First-principles data

* an adlayer of PF3 on Si-terminated tetragonal MoSi2(112), 1.24 nm² cell: RPBE//rev-vdW-DF2 (remark: not checked against measurements) coverage-averaged adsorption energy at 0.8/nm², per adsorbate, negative when stable 0.29 eV, coverage-averaged adsorption energy at 1.6/nm², per adsorbate, negative when stable 0.19 eV, coverage-averaged adsorption energy at 2.4/nm², per adsorbate, negative when stable 0.17 eV, coverage-averaged adsorption energy at 3.2/nm², per adsorbate, negative when stable 0.14 eV, coverage-averaged adsorption energy at 4.0/nm², per adsorbate, negative when stable 0.26 eV
* adlayer of tmeda on Ni-terminated δ-Ni2Si(100) (axes b < a < c), 1.57 nm² cell, tmeda: tetramethylethylenediamine: RPBE//rev-vdW-DF2 (remark: not checked against measurements) coverage-averaged adsorption energy at 0.6/nm², per adsorbate, negative when stable -0.85 eV, coverage-averaged adsorption energy at 1.3/nm², per adsorbate, negative when stable -0.67 eV, coverage-averaged adsorption energy at 1.9/nm², per adsorbate, negative when stable 0.16 eV, coverage-averaged adsorption energy at 2.5/nm², per adsorbate, negative when stable 0.43 eV
* an adlayer of AlCl on Ir(111), 1.03 nm² cell: RPBE//rev-vdW-DF2 (remark: not checked against measurements) coverage-averaged adsorption energy at 1.0/nm², per adsorbate, negative when stable -3.11 eV, coverage-averaged adsorption energy at 7.8/nm², per adsorbate, negative when stable -3.06 eV, coverage-averaged adsorption energy at 8.7/nm², per adsorbate, negative when stable -2.84 eV, coverage-averaged adsorption energy at 9.7/nm², per adsorbate, negative when stable -2.67 eV, coverage-averaged adsorption energy at 10.7/nm², per adsorbate, negative when stable -2.46 eV
* an adlayer of NO on Mo(110), 1.12 nm² cell: RPBE//rev-vdW-DF2 coverage-averaged adsorption energy at 14.3/nm², per adsorbate, negative when stable -1.85 eV, coverage-averaged adsorption energy at 17.8/nm², per adsorbate, negative when stable -1.20 eV
* layer of NO adsorbed on the (001) face of beta-Mo₂N terminated by both molybdenum and nitrogen, 1.08 nm² cell: rev-vdW-DF2 (remark: not checked against measurements) coverage-averaged adsorption energy at 0.9/nm², per adsorbate, negative when stable -3.77 eV, coverage-averaged adsorption energy at 1.9/nm², per adsorbate, negative when stable -3.75 eV, coverage-averaged adsorption energy at 2.8/nm², per adsorbate, negative when stable -3.65 eV, coverage-averaged adsorption energy at 5.6/nm², per adsorbate, negative when stable -3.26 eV, coverage-averaged adsorption energy at 10.2/nm², per adsorbate, negative when stable -2.65 eV, coverage-averaged adsorption energy at 11.1/nm², per adsorbate, negative when stable -2.60 eV
* C₆H₆/Al₃Ti(110) adlayer system with Al termination, 1.87 nm² cell: optB88-vdW//rev-vdW-DF2 (remark: not checked against measurements; a forced packing, past saturation) coverage-averaged adsorption energy at 3.2/nm², per adsorbate, negative when stable 0.14 eV
* an adlayer of CO on N/Ti-terminated TiN(100), 1.07 nm² cell: r2SCAN+rVV10//rev-vdW-DF2 (remark: not checked against measurements) coverage-averaged adsorption energy at 0.9/nm², per adsorbate, negative when stable -0.94 eV, coverage-averaged adsorption energy at 3.7/nm², per adsorbate, negative when stable -0.94 eV, coverage-averaged adsorption energy at 5.6/nm², per adsorbate, negative when stable -0.93 eV, coverage-averaged adsorption energy at 7.5/nm², per adsorbate, negative when stable -0.92 eV, coverage-averaged adsorption energy at 9.3/nm², per adsorbate, negative when stable -0.91 eV, coverage-averaged adsorption energy at 11.2/nm², per adsorbate, negative when stable -0.88 eV
* surface-bound AlCl on the (0001) facet of ruthenium, 1.02 nm² cell: rev-vdW-DF2 (remark: not checked against measurements; at best metastable in rev-vdW-DF2) coverage-averaged adsorption energy at 11.8/nm², per adsorbate, negative when stable -2.91 eV
* an adlayer of tmeda on Ni/Si-terminated NiSi(010) (axes b < a < c), 1.16 nm² cell, tmeda: tetramethylethylenediamine: r2SCAN+rVV10//rev-vdW-DF2 (remark: not checked against measurements; a wider cell binds a lone adsorbate more strongly) coverage-averaged adsorption energy at 0.9/nm², per adsorbate, negative when stable -1.88 eV
* NO/γ-TiAl(110) (Al-terminated), 1.37 nm² cell: optB88-vdW//rev-vdW-DF2 (remark: not checked against measurements) coverage-averaged adsorption energy at 0.7/nm², per adsorbate, negative when stable -3.94 eV, coverage-averaged adsorption energy at 2.9/nm², per adsorbate, negative when stable -3.70 eV
* 1,3-cyclohexadiene adsorbed on Rh(111), 1.01 nm² cell, chd: 1,3-cyclohexadiene: optB88-vdW//rev-vdW-DF2 (remark: not checked against measurements; a forced packing, past saturation) coverage-averaged adsorption energy at 4.0/nm², per adsorbate, negative when stable -1.02 eV
* adlayer of iPr-dad on Co/Si-terminated CoSi(100), 1.56 nm² cell, iPr-dad: 1,4-diisopropyl-1,4-diazabutadiene: r2SCAN+rVV10//rev-vdW-DF2 (remark: not checked against measurements; a forced packing, past saturation; the slab's lower magnetic state isn't used) coverage-averaged adsorption energy at 3.2/nm², per adsorbate, negative when stable -0.74 eV